Simulation summary

When a substitutional tungsten impurity at the molybdenum site (W_Mo) in Hg2Mo2O7 in P2/c, #13 (substitution level 1/8) is calculated with PET-MAD-S 1.6 (machine-learned potential), the substitution energy is -0.91 eV.
When I substituting for S in MgHgS2 in R-3m (1 in 14) is calculated with PET-OMat-S (machine-learned potential), the substitution energy is 0.60 eV.
When a substitutional niobium impurity at the tantalum site (Nb_Ta) (next to 10 Co and 2 Rh) in Ta3RhCo8 in P2/m, #10 (substitution level 1/6) is calculated with PBEsol, the substitution energy is 0.27 eV.
We ran PBEsol on a substitutional bromine impurity at the tellurium site (Br_Te) (site 4 of 4) in HgZn3Te4 in R3m, #160 (substitution level 1/16) and found that its substitution energy is 0.57 eV.
When a substitutional tin impurity at the germanium site (Sn_Ge) in Pt7AlGe2 in I4/mmm, #139 (substitution level 1/6) is calculated with r2SCAN+SOC (remark: doubtful: it includes the strain energy of another functional's geometry), the substitution energy is 0.24 eV.
When Cl substituting for Te (site 1 of 5) in CdHg5SeTe5 in P1 (1 in 10) is calculated with optB88-vdW, the substitution energy is -0.47 eV.
When Se substituting for S (site 1 of 3) in Cu2CdSiS4 in Pmn21 (1 in 16) is calculated with PBEsol, the substitution energy is 0.44 eV.
When a substitutional zinc impurity at the aluminum site (Zn_Al) (next to 8 Al, 1 Mo, 1 Ti and 2 W) in TiWMoAl9 in Fmm2, #42 (substitution level 1/27) is calculated with r2SCAN, the substitution energy is -0.08 eV.
We ran LDA on a substitutional iridium impurity at the cobalt site (Ir_Co) in TiCo4Pt in F-43m, #216 (substitution level 1/16) (remark: doubtful: it includes the strain energy of another functional's geometry) and found that its substitution energy is 0.38 eV.
When N substituting for O (next to 1 P) in Y2VPO8 in I-4m2 (1 in 24) is calculated with r2SCAN+D3(BJ)-ATM, the substitution energy is 5.17 eV.
When a substitutional niobium impurity at the tantalum site (Nb_Ta) (site 1 of 2) in triclinic BiTaO4 (substitution level 1/4) is calculated with r2SCAN, the substitution energy is 0.75 eV.
We ran r2SCAN+D3(BJ)-ATM on a substitutional tin impurity at the calcium site (Sn_Ca) in titanite-type CaGe2O5 in C2/c, #15 (substitution level 1/4) and found that its substitution energy is 5.58 eV.
We ran PET-OMat-S (machine-learned potential) on a substitutional copper impurity at the nickel site (Cu_Ni) in Pt5NiP in P4/mmm, #123 (substitution level 1/4) and found that its substitution energy is -0.35 eV.
We ran PBEsol on a substitutional tin impurity at the arsenic site (Sn_As) (next to 3 As, 2 Mo and 1 V) in VMoAs4 in Cm, #8 (substitution level 1/24) and found that its substitution energy is 0.77 eV.
We ran HSE06 on a substitutional silver impurity at the iridium site (Ag_Ir) in MoIr3 in P63/mmc, #194 (substitution level 1/18) and found that its substitution energy is 2.49 eV.
When a substitutional arsenic impurity at the sulfur site (As_S) (site 2 of 3) in AlPS3Se in P1, #1 (substitution level 1/18) is calculated with SevenNet-0 (machine-learned potential), the substitution energy is 1.29 eV.
When a substitutional aluminum impurity at the silicon site (Al_Si) in La3Pd2Si2N3 in I4/mmm, #139 (substitution level 1/10) is calculated with r2SCAN, the substitution energy is 0.22 eV.
When a substitutional gallium impurity at the tin site (Ga_Sn) (site 2 of 2) in MgSn3 in I4/mmm, #139 (substitution level 1/24) is calculated with AM05 (remark: doubtful: it includes the strain energy of another functional's geometry), the substitution energy is 0.01 eV.
When a substitutional molybdenum impurity at the hafnium site (Mo_Hf) in Hf6Zr2N in Fm-3m, #225 (substitution level 1/24) is calculated with PET-OMat-S (machine-learned potential), the substitution energy is 0.86 eV.
We ran optB88-vdW on a substitutional silver impurity at the magnesium site (Ag_Mg) in MgO in Fm-3m, #225 (substitution level 1/16) (remark: doubtful: it includes the strain energy of another functional's geometry) and found that its substitution energy is 6.91 eV.
When a substitutional gallium impurity at the silicon site (Ga_Si) in Sc5SiS4 in I4/m, #87 (substitution level 1/4) is calculated with MS-B86bl (remark: doubtful: it includes the strain energy of another functional's geometry), the substitution energy is 0.42 eV.
We ran r2SCAN+SOC on a substitutional platinum impurity at the rhodium site (Pt_Rh) in RhNi3Al4 in P4/mmm, #123 (substitution level 1/4) and found that its substitution energy is 0.35 eV.
When a substitutional gallium impurity at the arsenic site (Ga_As) in Y4SbAsSe2 in P2/m, #10 (substitution level 1/4) is calculated with r2SCAN (remark: doubtful), the substitution energy is 2.10 eV.
We ran MACE-MPA-0 (machine-learned potential) on a substitutional gold impurity at the magnesium site (Au_Mg) in Mg2Y3Al in P-3m1, #164 (substitution level 1/12) and found that its substitution energy is -1.38 eV.